Q: What does PBEsol ΔSCF on r²SCAN geometries give for a Ti atom (bonded to 5 N at 1.96 to 2.19 Å and 1 Cl at 2.49 Å; bonded to the added Cl; 2.4 Å into the electrode from the electrode's outer plane) at Cl on N's site (in the electrode's outer plane) in a stack of stack of ZrO2 (monoclinic, (010) orientation) between TiN(001) electrodes with its oxygen content raised by 5.5 atoms/nm² (remark: atoms' shifts narrowly missed their lab check; one small model of the interface)?
A: The core-level Ti 2p3/2 binding energy (from the Fermi level, calibrated to one measured line) is 455.51 eV, the core-level Ti 2p binding-energy shift (relative to the mean line inside the electrode without the defect) is 0.02 eV, the initial-state part of the Ti 2p shift (relative to the mean line inside the electrode without the defect) is -0.03 eV and the final-state (screening) part of the Ti 2p shift (relative to the mean line inside the electrode without the defect) is 0.05 eV.

Task: estimate the RPBE//r²SCAN+rVV10 result for the ligand transfer F* + In(CH3)3 → CH3* + InF(CH3)2, which hands CH3 to a top Zr atom (originally bonded to 6 F) on β-ZrF4(-111) surface (cell area 1.80 nm²) (remark: r2SCAN+rVV10 missed its lab check on barriers; a higher saddle may lie on the way; a ligand has nearly transferred in the adsorbed state; a lower path may exist; the barrier may be largely the molecule's release from another site; the saddle may be that of another motion).
Answer: activation barrier (from the adsorbed state) 0.16 eV

Q: What does binary-encounter-Bethe (BEB) theory on G0W0 levels//ωB97X-D3(BJ) give for gaseous MoS2 (name: molybdenum disulfide) (remark: not checked against measurements)?
A: The total electron-impact ionization cross section at 10 eV is 0.438 Å², the total electron-impact ionization cross section at 12 eV is 1.88 Å², the total electron-impact ionization cross section at 15 eV is 4.59 Å², the total electron-impact ionization cross section at 20 eV is 7.91 Å², the total electron-impact ionization cross section at 30 eV is 11.9 Å² and the total electron-impact ionization cross section at 50 eV is 14.1 Å².

Q: What does ωB97M-V/C-PCM//B3LYP-D4 give for the aqueous cleavage of the Si-C bond of Si(OH)3-C2H5 (a cluster model of a low-k film, as made or after a plasma) by acid hydrolysis with H3O⁺ (3 further explicit waters, etchant at 1 mol/L, dissociative path) (remark: this method missed its lab check; the change with temperature is unreliable; probably too high, as the hydronium must stay beside the bond)?
A: The log10 of the Eyring rate per bond in s⁻¹ (80 °C, 1 mol/L of etchant) is -13.4 and the log10 of the Eyring rate per bond in s⁻¹ (160 °C, 1 mol/L of etchant) is -10.3.

Q: What does DFT-r2SCAN give for Zn replacing Cu at the Σ5 [001](310) symmetrical tilt boundary of fcc Cu (GB coverage: 1 Zn/(0.20 nm²), loading: tension along the GB normal, T: 0 K, lateral lattice: fixed, bicrystal: 40 sites, min. width: 3.6 Å, GB spacing: 12 Å) (remark: not checked against measurements; usually a few % past an instability)?
A: The ideal tensile strength (the highest normal stress) is 16.7 GPa.

Task: estimate the DFT-HSE06 result for Se_O in beta-Ga2O3 (charge +1, spin 1/2, on the O site with 3 Ga at a mean 1.91 Å, about C1 symmetry, nucleus: Ga with 4 O at 1.82 to 1.88 Å, 2.99 Å from the atom with the most spin) (remark: this charge is never the stable one).
Answer: quadrupole coupling eQVzz/h of ⁶⁹Ga 16.6 MHz, field-gradient asymmetry η 0.75, net spin on the atom (in its Voronoi cell) -0.001 electrons, net s spin on the atom (in its PAW sphere) -0.002 electrons, net p spin on the atom (in its PAW sphere) -0.004 electrons and net d spin on the atom (in its PAW sphere) -0.001 electrons

Q: What does DFT-r2SCAN give for a Zn atom (bonded to 4 O; 3.33 Å from the defect) at an O vacancy holding one H (charge +1; as H on metal; the missing O was bonded to 2 In and 2 Zn; nearest metals Zn at 2.0 Å, In at 2.1 Å, In at 2.4 Å, Zn at 2.5 Å and Zn at 3.5 Å) in amorphous indium gallium zinc oxide with an atomic ratio of In:Ga:Zn = 2:1:3 (remark: not checked against measurements; a learned potential made the glass; without the cell's charged background, about 0.2 eV higher per unit of positive charge; with the core hole its sign may differ)?
A: The initial-state Zn 1s binding-energy shift (relative to its element's mean in the defect-free film) is -0.03 eV and the initial-state Zn 1s binding-energy shift (relative to the same atom without the defect) is 0.03 eV.

Task: estimate the result of a mean-field microkinetic model on rev-vdW-DF2 (worse than guessing on published processes) for thermal ALD of RhAl on Al/Rh-terminated RhAl(110) from Rh(C2H4)2Cp, then Al(CH3)3, then H2 (doses: 10 Pa for 2 s then 100 Pa for 10 s then 100 Pa for 10 s, with 5 s purges) (remark: this model missed its lab check; the model has no sink for the precursor's carbon, so any that stays limits growth; self-limited growth, off the film's composition; not yet steady).
Answer: net Rh growth per cycle (100 °C) 0.48 atoms/nm²

Task: estimate the r²SCAN on HSE06 geometries result for the V_O-La_Zr associate in monoclinic ZrO2 (charge +2, spin 1/2, on the O site with 3 Zr at a mean 2.09 Å, about C1 symmetry, nucleus: Zr with 7 O at 2.07 to 2.22 Å, 4.37 Å from the atom with the most spin).
Answer: quadrupole coupling eQVzz/h of ⁹¹Zr -40.0 MHz and net spin on the atom (in its Voronoi cell) 0.000 electrons

Task: estimate the LAK on r²SCAN geometries result for a Ga atom (with a share of the trapped electrons; neighbours O at 1.87, 1.89 and 1.90 Å; nearest metal Ga at 2.54 Å; 1.51 Å from the defect) at an O vacancy (charge 0; the missing O was bonded to 3 Ga; nearest metals Ga at 1.5 Å, Ga at 1.9 Å, Ga at 2.1 Å, Zn at 3.2 Å and Zn at 3.6 Å) in non-crystalline Ga-Zn oxide of metal composition Ga:Zn = 1:1 (remark: such values missed their lab check; a learned potential made the glass; includes a lasting rearrangement of the glass).
Answer: quadrupole coupling C_Q of ⁷¹Ga -13.8 MHz and field-gradient asymmetry η 0.58

Task: estimate the r²SCAN+rVV10 result for a heterostructure of monolayer PtSe2 on polar monolayer CuBiP2Se6 (√3×√3/1×1 supercell, twist angle 30°, polar layer strained to match, its polarization pointing toward PtSe2, which is on its Cu side) (remark: not checked against measurements).
Answer: valence band maximum relative to the vacuum above (at 0.47 of the way from Γ to M in the supercell's folded zone) -5.706 eV, share of the valence band maximum on layer 1 from the bottom 74 %, share of the valence band maximum on layer 2 from the bottom 26 %, conduction band minimum relative to the vacuum above (at 0.71 of the way from Γ to K in the supercell's folded zone) -4.398 eV, share of the conduction band minimum on layer 1 from the bottom 8 % and share of the conduction band minimum on layer 2 from the bottom 92 %

Task: estimate the r²SCAN ΔSCF on r²SCAN+rVV10 geometries result for a Cl atom (bonded to Al, and to Al of the surface; Cl-Al 2.28 Å, Cl-surface Al 2.29 Å) of intact adsorbed AlCl3 on Al2O3 (amorphous, bare surface) (surface concentration Γ = 0.90 nm⁻²) (remark: not checked against measurements; one small patch, and a learned potential made the glass; partly dissociated, with a bond stretched by over 18%; a bond of the surface opens).
Answer: core-level Cl 2p3/2 binding-energy shift (relative to Cl bonded to Al in gaseous AlCl3) -0.46 eV, initial-state part of the Cl 2p3/2 shift (relative to Cl bonded to Al in gaseous AlCl3) 0.58 eV and final-state (screening) part of the Cl 2p3/2 shift (relative to Cl bonded to Al in gaseous AlCl3) -1.04 eV

Task: estimate the DFT-r2SCAN result for V_O+NH near the interface of amorphous SiO2 on amorphous InGaZnO4 (in the amorphous SiO2, 1.6 Å away from interface 1) (remark: one site in one model; shallow levels aren't counted).
Answer: stable charge across the gap of amorphous InGaZnO4 0.00 e

Task: estimate the DFT-PBEsol result for the Cu_Ni substitutional defect at the coincidence interface of NiSi2(111) terminated by Si and TiN(111) terminated by Ti (1 solute per 0.88 nm², 7:12 surface unit cell match, twist angle 10.9°, TiN strain -2.8% and -2.8%) (remark: the same calculation in r2SCAN missed its lab check; an idealized interface, with no sites tried inside the TiN; the conductor would break within itself first).
Answer: Rice-Wang change in the work of separation per solute atom (negative if embrittling) (solute on the TiN fracture surface) 1.37 eV

Q: What does r²SCAN+rVV10 on rescaled r²SCAN geometries give for bromine trapped by the silicon vacancy in Ni2Si in Pnma, no. 62 (remark: not checked against measurements; the whole cell distorts with the interstitial, so it may depend much on the cell's size; the small cell strains the interstitial, raising its energy)?
A: The log10 of the vacancies per host atom needed to trap half of the Br (100 °C) is -71.9, the log10 of the vacancies per host atom needed to trap half of the Br (400 °C) is -39.9 and the log10 of the vacancies per host atom needed to trap half of the Br (800 °C) is -25.0.

Task: estimate the HSE06 on r²SCAN geometries result for an O atom (bonded to 1 In and 2 Ga; 3.74 Å from the defect) at interstitial H (charge -1; as H on metal; nearest metals Ga at 1.7 Å, In at 1.9 Å, In at 2.4 Å, Ga at 2.9 Å and Ga at 3.4 Å) in non-crystalline In-Ga oxide of metal composition In:Ga = 1:2 (remark: such values missed their lab check; a learned potential made the glass; usually not the lowest form at this charge).
Answer: quadrupole coupling C_Q of ¹⁷O -4.95 MHz

Q: What does DFT-r2SCAN give for Be_Sr in cubic SrTiO3 (remark: this charge state isn't settled)?
A: The distance from the Be atom to its nearest neighbour, O (charge 0) is 1.58 Å and the displacement of the Be atom from the lattice site (charge 0) is 1.40 Å.

Task: estimate the ωB97M-V/SMD//B3LYP-D4 with no outer waters result for aqueous [CeO(C2H5NO2)(H2O)5]²⁺ (pentagonal bipyramidal, singlet, ligand bound by 1 carboxyl O, protonated at amine N; ligand, in any protonation state: glycinate).
Answer: intrinsic atomic orbital charge on Ce 1.31 e, intrinsic atomic orbital charge on the glycinate ligand 0.37 e, mean intrinsic atomic orbital charge per water ligand 0.16 e, intrinsic atomic orbital charge on the oxo ligand -0.48 e and intrinsic atomic orbital charge on the most positive H 0.432 e

Task: estimate the RPBE ΔSCF on r²SCAN+rVV10 geometries result for a surface O atom (bonded to Ir, and to Ti of the adsorbate; 0.8 Å above the adsorbate-free surface's top heavy atom) beside intact adsorbed TiI4 on Ir(111)-(2×2) with 0.25 ML of O in fcc sites (surface concentration Γ = 0.98 nm⁻²) (remark: its lab check passed, but had no case like this; at best metastable, as a reacted form is lower; a bond of the surface opens).
Answer: core-level O 1s binding energy (from the Fermi level, calibrated to one measured line) 529.51 eV

Task: estimate the DFT-r2SCAN result for the Li_Zn-In_Zn associate in zinc-blende ZnSe in F-43m, no. 216 (charge state 0) (remark: such values missed their lab check, which had only other elements).
Answer: initial-state Se 3d binding-energy shift from the perfect crystal (one atom 1.5 Å from the defect's centre) -0.04 eV, initial-state Se 3d binding-energy shift from the perfect crystal (mean over 2 atoms 3.2 Å from the defect's centre) -0.51 eV, initial-state Se 3d binding-energy shift from the perfect crystal (mean over 2 atoms 3.3 Å from the defect's centre) 0.35 eV, initial-state Se 3d binding-energy shift from the perfect crystal (one atom 4.2 Å from the defect's centre) -0.59 eV, initial-state Se 3d binding-energy shift from the perfect crystal (one atom 4.4 Å from the defect's centre) 0.40 eV and initial-state Zn 2p binding-energy shift from the perfect crystal (mean over 2 atoms 4.5 Å from the defect's centre) -0.13 eV

Q: What does DFT-r2SCAN give for Co substituting for Ni at the coincidence interface of NiAl(110) with Si-terminated 3C-SiC(111) (one solute atom per 1.16 nm², matched at 10:14 surface cells, rotated by 10.9°, SiC strained by 1.4% and -0.6%) (remark: not checked against measurements; an idealized interface, with no sites tried inside the SiC)?
A: The free-surface segregation energy from a substitutional site in bulk NiAl (negative if bound) (solute on the NiAl fracture surface) is 0.04 eV.

Task: estimate the harmonic transition-state theory on RPBE//rev-vdW-DF2 result for the reaction (CH3)3CNH2* → CH3C(CH2)(CH3)NH2* + H* on Ru(0001) precovered with 1.3 hfac per nm² (1.59 nm² cell, hfac: hexafluoroacetylacetonate) (remark: any barrier to entering the layer is left out; may be too fast, as any rise to the separated fragments isn't counted).
Answer: log10 of the reaction probability per collision from the gas (300 °C, if the layer doesn't block it) -6.9

Q: What does LAK on r²SCAN geometries give for an O atom (bonded to 3 In; 3.38 Å from the defect) at an O vacancy (charge +2; the missing O was bonded to 3 In; nearest metals In at 2.0 Å, In at 2.5 Å, In at 3.4 Å, In at 3.5 Å and In at 3.7 Å) in non-crystalline In-Zn oxide of metal composition In:Zn = 2:1 (remark: such values missed their lab check; a learned potential made the glass)?
A: The quadrupole coupling C_Q of ¹⁷O is 3.90 MHz.

Task: estimate the dielectric-dependent r²SCAN hybrid on r²SCAN geometries result for Al_i at the 90° C-core Shockley partial in SiC in F-43m, no. 216 (Burgers vector 1/6⟨112⟩, line along ⟨110⟩, glide plane (111), core structure: glide set, with the double-period reconstruction, one defect per 12.3 Å of line) (remark: the same calculation in r2SCAN missed its lab check in Si).
Answer: binding energy to the dislocation (positive if they attract, Fermi level at mid-gap, charge +1 at the core and +3 in the bulk) 2.71 eV